Relaxed structures from a DFT study of these cases:
- a Si dangling bond (backed by three N) with added SH near the interface of Si3N4 on the polar faces of GaN
- a Si dangling bond (backed by three N) near the interface of Si3N4 on the polar faces of GaN

They can include metastable forms and reference structures, such as a clean host or a free molecule. Learned potentials proposed many of the starting structures, and made any amorphous part.

A periodic cell (Ga75H21N146SSi50), relaxed in HSE06:
293
Lattice="11.4786 0 0 -0.4415 11.4701 0 -0.2932 -0.2245 23.9293" pbc="T T T"
H 7.251 10.296 0.024
N 10.17 1.23 0.456
N 0.042 6.629 0.542
N 9.198 4.405 0.699
N 7.004 1.964 0.82
N 3.852 2.71 0.847
N 0.772 3.562 0.848
N 6.13 4.978 0.779
N 2.174 8.856 0.839
N 10.544 9.634 0.791
N 4.315 11.086 0.776
N 1.694 0.429 0.864
N 3.064 5.774 0.891
N 8.311 7.353 0.929
N 5.272 8.076 0.904
N 7.425 10.4 1.012
Ga 8.749 2.498 1.262
Ga 9.238 10.969 1.324
Ga 0.413 1.678 1.37
Ga 5.701 3.168 1.422
Ga 10.964 4.875 1.424
Ga 4.758 6.262 1.431
Ga 1.789 7.029 1.372
Ga 10.141 7.837 1.351
Ga 0.847 10.179 1.396
Ga 6.539 0.269 1.452
Ga 3.384 0.896 1.458
Ga 2.592 4.081 1.474
Ga 7.851 5.559 1.462
Ga 3.924 9.337 1.496
Ga 7.006 8.613 1.565
N 0.359 1.74 3.344
N 8.802 2.504 3.276
N 10.973 4.832 3.343
N 10.109 7.845 3.313
N 9.223 10.936 3.302
N 6.537 0.194 3.404
N 3.48 0.945 3.408
N 5.659 3.259 3.378
N 2.575 3.998 3.414
N 7.879 5.548 3.382
N 4.819 6.316 3.396
N 1.695 7.089 3.356
N 3.913 9.363 3.414
N 0.817 10.12 3.367
N 7.007 8.611 3.467
Ga 1.686 0.448 3.987
Ga 10.095 1.235 3.996
Ga 7.017 1.993 3.962
Ga 3.905 2.731 4.032
Ga 0.806 3.508 4.001
Ga 9.215 4.268 3.984
Ga 6.107 5.029 4.025
Ga 3.027 5.805 3.984
Ga -0.049 6.601 4.019
Ga 8.355 7.333 4.019
Ga 2.125 8.861 4.024
Ga 10.533 9.644 3.979
Ga 7.459 10.425 4.011
Ga 5.233 8.084 4.062
Ga 4.349 11.155 4.059
N 7.008 1.985 5.932
N 9.214 4.274 5.934
N 3.021 5.805 5.948
N 10.527 9.646 5.937
N 1.688 0.455 5.959
N 10.092 1.222 5.957
N 3.902 2.741 5.98
N 0.808 3.51 5.955
N 6.115 5.032 5.964
N -0.067 6.583 5.963
N 8.343 7.343 5.959
N 5.227 8.096 5.994
N 2.13 8.874 5.971
N 7.454 10.413 5.96
N 4.344 11.158 6
Ga 6.56 0.207 6.599
Ga 3.446 0.963 6.62
Ga 0.379 1.73 6.62
Ga 8.763 2.492 6.585
Ga 5.674 3.242 6.591
Ga 2.576 4.023 6.597
Ga 10.978 4.789 6.59
Ga 7.884 5.552 6.565
Ga 4.783 6.299 6.599
Ga 1.711 7.085 6.592
Ga 10.102 7.877 6.603
Ga 7.004 8.624 6.579
Ga 3.894 9.37 6.613
Ga 0.807 10.15 6.619
Ga 9.215 10.909 6.611
N 8.755 2.497 8.537
N 5.664 3.237 8.541
N 10.987 4.792 8.539
N 7.876 5.566 8.5
N 4.785 6.289 8.545
N 1.711 7.089 8.532
N 6.994 8.627 8.522
N 6.545 0.194 8.56
N 3.442 0.965 8.573
N 0.385 1.726 8.59
N 2.573 4.018 8.553
N 10.104 7.904 8.551
N 3.888 9.356 8.551
N 0.81 10.147 8.588
N 9.21 10.907 8.57
Ga 9.201 4.301 9.126
Ga -0.059 6.601 9.138
Ga 8.331 7.353 9.123
Ga 5.231 8.083 9.138
Ga 10.083 1.226 9.189
Ga 6.989 1.979 9.185
Ga 3.893 2.749 9.208
Ga 0.826 3.513 9.23
Ga 6.125 5.017 9.154
Ga 3.008 5.801 9.192
Ga 2.127 8.859 9.218
Ga 7.44 10.397 9.19
Ga 4.316 11.141 9.173
Ga 1.702 0.441 9.276
Ga 10.541 9.678 9.285
N 9.192 4.342 11.048
N 8.338 7.375 11.037
N 10.057 1.24 11.126
N 6.135 4.985 11.105
N 2.996 5.804 11.134
N -0.068 6.635 11.056
N 5.242 8.049 11.074
N 4.274 11.093 11.108
N 6.985 1.963 11.151
N 3.888 2.756 11.161
N 0.815 3.526 11.221
N 2.135 8.833 11.173
N 7.423 10.395 11.159
N 1.711 0.425 11.254
N 10.544 9.741 11.318
Ga 10.954 4.867 11.647
Ga 6.469 0.159 11.714
Ga 8.769 2.562 11.687
Ga 7.865 5.621 11.717
Ga 4.789 6.253 11.691
Ga 10.082 7.894 11.738
Ga 6.996 8.585 11.704
Ga 3.92 9.282 11.737
Ga 0.345 1.711 11.838
Ga 5.657 3.218 11.765
Ga 1.666 7.051 11.813
Ga 3.482 0.962 11.852
Ga 2.587 4.049 11.897
Ga 9.12 11.004 11.864
Ga 0.918 10.105 12.003
H 3.738 1.115 13.437
H 0.212 1.513 13.381
N 6.098 0.02 13.548
N 8.955 2.948 13.53
N 10.798 5.196 13.58
N 8.078 5.762 13.635
N 4.991 6.104 13.589
N 9.983 7.807 13.635
N 6.978 8.267 13.592
N 1.387 7.13 13.734
N 4.037 8.687 13.719
N 2.907 4.272 13.771
N 9.017 0.012 13.936
N 5.547 3.14 13.861
H -0.022 4.527 14.007
N 1.542 9.812 13.956
H 6.51 3.407 14.089
Si 9.162 4.565 14.067
H 4.244 9.616 14.111
Si 8.391 7.401 14.159
Si 5.473 7.619 14.171
Si 4.5 4.652 14.319
Si -0.228 6.83 14.267
H 0.428 2.641 14.465
Si 2.366 8.34 14.471
H 9.306 10.983 14.489
Si 5.593 1.346 14.575
Si 6.954 11.206 14.619
Si 8.836 1.737 14.715
N 0.534 3.388 15.152
N 7.248 1.401 15.274
Si 2.15 3.909 15.253
Si 0.873 10.581 15.257
N 1.502 0.786 15.507
N 9.236 4.307 15.721
N 10.654 10.633 15.693
N 3.321 2.718 15.82
N 4.651 0.473 15.9
N 10.096 1.826 15.915
N 5.657 7.716 15.869
N 8.46 7.846 15.874
N 6.596 10.203 15.927
N 4.587 4.82 16.041
N -0.398 6.788 16.017
Si 10.614 3.448 16.191
N 2.788 8.048 16.158
Si -0.112 0.793 16.284
Si 3.001 1.158 16.27
H 8.839 4.974 16.367
N 1.909 5.25 16.382
Si 7.03 8.613 16.42
Si 4.465 3.326 16.946
Si 9.807 7.572 16.916
Si 4.354 7.936 16.887
N 1.278 10.022 16.898
Si 5.266 10.874 16.916
H 6.392 2.073 17.055
Si 3.386 5.401 17.194
Si 0.474 5.751 17.16
S 6.78 5.597 17.315
Si -0.368 10.195 17.31
N 4.235 9.584 17.514
N 11.085 4.193 17.634
Si 2.505 9.164 17.598
N 5.66 2.382 17.7
N 2.589 1.344 17.922
H 6.478 4.402 17.857
N -0.132 0.317 18.011
N 10.3 8.913 17.953
N 3.998 6.709 18.095
N 7.086 8.782 18.137
N 6.824 0.133 18.174
N 3.474 4.003 18.191
N 9.508 6.435 18.151
H 2.049 0.603 18.34
N 0.67 6.764 18.58
Si 2.697 2.709 18.942
Si 8.081 5.94 18.876
Si 7.364 10.377 18.871
N 9.704 2.21 19.147
Si 10.155 3.877 19.106
Si 5.869 1.296 19.151
H 8.7 2.204 19.275
N 2.138 8.855 19.34
Si 10.39 0.672 19.43
Si 10.665 6.538 19.423
N 8.498 4.432 19.541
N 8.982 10.678 19.506
Si 6.531 8.117 19.693
Si 10.119 9.3 19.651
Si 4.306 6.271 19.812
Si 1.663 7.263 19.934
N 4.996 -0.089 19.961
N 1.368 3.02 20.012
N 3.913 2.254 20.058
N -0.435 4.993 20.091
N 5.456 4.901 20.2
N 7.535 6.863 20.241
N 2.615 5.856 20.3
N 4.926 7.912 20.252
N 6.661 9.744 20.313
N 6.451 2.489 20.355
N 9.937 7.782 20.354
N 2.164 0.321 20.513
Si 7.152 4.059 20.505
Si 1.207 4.659 20.649
N -0.004 9.896 20.583
Si 1.74 10.062 20.579
Si 3.8 0.715 20.804
Si 4.933 3.356 20.758
Si 4.807 9.726 20.797
Si 1.152 1.587 21.081
H -0.362 10.699 21.115
N 11.017 0.912 21.169
N 0.733 7.35 21.545
Si 8.719 7.372 21.481
H 0.191 8.212 21.497
N 3.16 9.877 21.672
Si 7.281 10.084 21.912
N 8.39 0.272 22.16
N 7.364 4.303 22.23
N 8.212 8.735 22.331
N 4.525 3.614 22.411
N 0.819 4.823 22.352
N 9.57 6.014 22.363
N 5.55 10.137 22.399
H 7.592 0.805 22.518
N 4.094 0.932 22.476
Si 9.83 1.247 22.522
N 10.139 3.028 22.534
N 1.694 2.288 22.563
H 5.471 6.108 22.58
Si -0.14 6.224 22.645
Si 8.987 4.393 22.858
Si 5.778 4.715 22.962
Si 4.072 10.817 22.955
Si 3.441 2.391 23.059
Si 0.398 3.347 23.057
H 1.937 8.632 23.748
H 10.18 9.395 23.702
H 5.017 7.9 23.816
H 7.964 7.289 23.85
